Calculated properties

Ge2TeO6 (P-31m), (2-1-12) surface by DFT-r2SCAN -> surface energy 0.63 J/m²
Pd$_3$Ni$_2$ (P4/nmm), (001) facet by DFT-PBEsol -> surface energy 1.81 J/m²